First-principles data

Pt9Pd2Mn (P4/mmm, No. 123), in the unit cell of MnCo2Pt9; AM05; computed E_g: 0.00 eV
ZnLaPO (R-3m, No. 166); sX-LDA; computed E_g^dir: 1.739 eV; vs experiment: ZnLaPO (P4/nmm): band gap = 1.5 eV (approximate)
Ag3CuTi4Zr4 (Cm, No. 8), ε_biax = +1.5% in the (010) plane; PET-OMat-S (machine-learned potential); volume: 19.2 A^3/atom
Pb3P2Se6 (P-3, No. 147), uniaxial strain ε = +2% along [1-100]; SevenNet-l3i5 (machine-learned potential); volume: 29.8 A^3/atom
IrTiZr (Imma, No. 74), ε_biax = -0.5% in the (001) plane; r2SCAN meta-GGA; lattice parameter along the a axis: 5.352 Å; b: 5.486 Å; unit-cell edge length c: 7.127 Å; mass per unit volume: 10.52 g cm⁻³; average nearest-neighbor distance ⟨d_NN⟩: 2.731 Å; smallest first-neighbour distance of iridium: 2.617 Å
AlCu5Ir (R3m, No. 160); DFT (PBEsol) (remark: doubtful); N(E) within ~0.2 eV of E_F: 0.447 states/eV per atom
SnCr2Ag2S6 (C2/m, No. 12), ordering with C2/m symmetry, 67% of pairs unlike; r2SCAN meta-GGA; net magnetic moment μ: 0.55 μB per atom
NbInS3 (P2_1/m, No. 11), ε_biax = +1% in the (100) plane; rev-vdW-DF2; volume: 20.1 A^3/atom